## AgTa2 (space group #140), fixed Ta2Ni cell
PBEsol results
calculated bandgap: 0.00 eV